Calculated properties

Calculations on interstitially incorporated Ni in amorphous InGaZnO₄ (defect charge +2, ensemble average over cells) with r2SCAN meta-GGA (remark: a learned potential made the glass) yield a Bader charge of nickel (Ni) at the saddle point of the diffusion hop of 1.19 e, a N↑ − N↓ at the saddle point of migration of 2 μ_B, a closest-atom distance from Ni in the transition-state configuration for migration of 1.87 Å and a host strain energy at the saddle point of the hop of 3.29 eV.

With HSE06 hybrid DFT, we obtain for (Sr, Ta) co-doped monoclinic Hf₀.₅Zr₀.₅O₂ (P21/c) with 6.25% Sr and 12.5% Ta on the cation sites (unstressed, disorder represented by a single Hf₁₃Zr₁₃Ta₄Sr₂O₆₄ quasirandom cell) (remark: not checked against measurements) a pseudocubic short-axis length of 5.159 Å, a median of the three pseudocubic lattice parameters of 5.198 Å and a longest pseudocubic axis of 5.325 Å.

With HSE06 ΔSCF on r2SCAN+rVV10 geometries, we obtain for a C atom (in C7H12HfNO; bonded to 3 H and N; one of 2 alike) of the adsorbed product of the step O-Hf(C5H5)(NMe2)2* + H2O → O-Hf(C5H5)(NMe2)(OH)* + HNMe2 (earlier: HfCp(NMe2)3 binds at O-H and loses NMe2 as HNMe2) on hydroxylated (001) surface of monoclinic HfO₂ with 7.6 bridging OH groups per nm² (surface coverage 0.95 nm⁻²) (remark: its lab check passed, but had no case like this; the product may have lower forms) an EB(C 1s) (adsorbate-free surface E_vac = 0, calibrated to one experimental line) of 290.44 eV.

Calculations on cubic rocksalt (B1) Zn₀.₆₇Mg₀.₃₃O doped with lanthanum on 12.5% of the cation sites, charge-balanced by vacancies on 6.25% of the cation sites (unstressed, disorder represented by a single Zn₂₃Mg₁₆La₆O₄₈ quasirandom cell) with GGA-PBEsol (remark: the same calculation in HSE06 missed its lab check) yield a theoretical energy gap (counting any defect levels) of 1.97 eV.

Calculations on an H atom (neighbours Ga at 1.63 Å (which has 4 O), In at 1.84 Å (4 O); nearest O at 2.34 and 2.35 Å) at an O vacancy with one H 3.1 Å away (charge 0; as H on metal; the missing O was bonded to 2 In and 2 Ga; the metals nearest to the vacant site are Zn at 2.2 Å, In at 2.2 Å, In at 2.3 Å, In at 2.5 Å and Ga at 3.6 Å) in amorphous mixed oxide of indium, gallium and zinc in the atomic proportions 3:2:1 with r2SCAN meta-GGA (remark: a learned potential made the glass; it may ionize in a larger cell; this form is never the stable one in HSE06) yield a site-projected s spin magnetisation (PAW sphere) of 0.008 electrons.

Calculations on an O atom (bonded to 2 In and 1 Ga; 3.95 Å from the defect) at interstitial H (charge -1; as a hydroxyl; nearest metals Ga at 2.3 Å, In at 2.4 Å, Ga at 2.6 Å, In at 2.6 Å and In at 3.4 Å) in In-Ga-O in the amorphous phase (In:Ga at. ratio 3:1) with HSE06 on r2SCAN geometries (remark: such values missed their lab check; a learned potential made the glass; it may ionize in a larger cell; metals trap two of the electrons, and in HSE06 such forms are almost never as stable as charge +1) yield a C_Q(¹⁷O) of 4.93 MHz.

Calculations on gaseous ZrH3 (name: zirconium trihydride) with binary-encounter-Bethe (BEB) theory on G0W0 levels//ωB97X-D3(BJ) (remark: not checked against measurements) yield a ⟨σ_ion v⟩ for Maxwellian electrons at kT_e = 2 eV of 5.6e-16 m³/s, a ⟨σ_ion v⟩ for Maxwellian electrons at kT_e = 3 eV of 3.5e-15 m³/s, a ⟨σ_ion v⟩ for Maxwellian electrons at kT_e = 5 eV of 1.8e-14 m³/s and a ⟨σ_ion v⟩ for Maxwellian electrons at kT_e = 10 eV of 7e-14 m³/s.

Calculations on an adsorbed Al monomer at a type-B step (triangular microfacet) on Pd(111) with transition-state theory on r2SCAN+rVV10 with PBEsol's prefactor (remark: this method missed its lab check on barriers; the adatom is metastable, as it's lower once it enters or rearranges the surface; the slab's magnetism may be an artefact; the prefactor is assumed, and may be tenfold off) yield a push-out rate per path for descending the step at 25 °C of 8.4e+10 s⁻¹ and a push-out rate per path for descending the step at 100 °C of 1.8e+11 s⁻¹.

Calculations on a Si dangling bond (backed by two O and one Si) near the interface of SiO2 on Si(111) (1.4 Å into the amorphous SiO2 from interface 1, total charge 0, reaction: Si• + HF → Si-F + H) with RPBE (remark: one path at one site in one model; the released atom ends up bonded, not free; not checked against measurements) yield a relative energy of the initial state (zero: separated neutral dangling bond and HF gas molecule) of 0.16 eV and a saddle-point energy relative to the neutral dangling bond and HF at infinite separation of 0.22 eV.

Calculations on a surface Zn atom (bonded to O and 2 F, and to Cl of the adsorbate; 0.1 Å below the adsorbate-free surface's top heavy atom) beside reacted TaCl5 (split into Cl4Ta (on F, O and Zn) and Cl (on Zn)) on fluorinated wurtzite ZnO(10-10), with 11.9 F per nm² (coverage 0.75 per nm²) with PBEsol ΔSCF on r2SCAN+rVV10 geometries (remark: its lab check passed, but had no case like this; the surface is metastable, as it has a lower form; its calibration, in a metal, may not carry over; other products may be lower) yield an EB(Zn 2p3/2) (adsorbate-free surface E_vac = 0, calibrated to one experimental line) of 1028.79 eV.

With PBEsol on HSE06 geometries, we obtain for a pair made of hydrogen in an interstitial position and a magnesium substitutional on gallium in gallium monophosphide (charge -1, spin 1/2, about Cs symmetry, nucleus: Ga with 4 P at 2.32 to 2.37 Å, 7.76 Å from the atom with the most spin) (remark: this charge is never the stable one) a net unpaired spin inside the atomic Voronoi polyhedron of 0.019 electrons.

With HSE06+D3(BJ), we obtain for the O interstitial near the amorphous Al₂O₃/monolayer MoS₂ interface (a-Al₂O₃, 2.1 Å from interface 1, neighbours 1 Al + 1 O at q = +2, 2 Al + 1 H at q = -2) (remark: one site in one model; a metastable level; the defect moves or rebonds away from this site; this method missed its lab check) a vertical charge transition level (-1 → -2, at the charge--1 geometry) above the valence band edge of monolayer MoS₂ of 1.91 eV, a Franck-Condon shift in the final state of the -1 → -2 charge transition of 1.35 eV and a total mass-weighted displacement, -1/-2 of 3.0 amu^½ Å.

With rev-vdW-DF2, we obtain for the elementary step COH* + * → CO* + H* on Ir(100) (remark: not checked against measurements) a ΔE of reaction with adsorbates at infinite separation of -0.85 eV.

Calculations on the RuO₂/o-Hf₀.₅Zr₀.₅O₂/RuO₂ stack in short circuit ((001)-oriented Pca2_1 film, O-terminated (100) electrodes) (8 cation planes thick, ordered alloy, rutile RuO2 strained to fit the film, abrupt single-domain model, polarization counted from cubic fluorite, with 1/2 O added and 1/2 H added for each outermost cation at its top interface) with RPBE on r2SCAN+rVV10 geometries (remark: not checked against measurements; an energy is sensitive to spin) yield an up-polarity energy with respect to down polarity of -0.63 J m-2.

With rev-vdW-DF2, we obtain for SiH₃Cl* → SiH₂Cl* + H*, Co/Si-terminated CoSi(100), 3.2 Me-amd nm⁻² precoverage (1.56 nm² cell, Me-amd: N,N'-dimethylacetamidinate) (remark: not checked against measurements; the surface itself rearranges; the layer rearranges into a higher form than its reference, and a lower one may exist; it may split as it lands; the layer rearranges into a lower form than its reference; the layer has a lower arrangement that the search missed) a ΔE of reaction with adsorbates at infinite separation of -0.61 eV.

Calculations on the ligand transfer O* + SO2Cl2 → O-SO2Cl* + Cl*, which hands Cl to a top Y atom (originally bonded to 5 O) on clean Y₂O₃(111) slab with the bixbyite structure (in-plane supercell area: 1.94 nm2) with ωB97M-V//r2SCAN+rVV10 (remark: not checked against measurements; a barrierless path may exist; a higher saddle may lie on the way; the saddle covers only a later part of the step; the saddle covers only part of the step) yield an Eb,rev of 1.80 eV.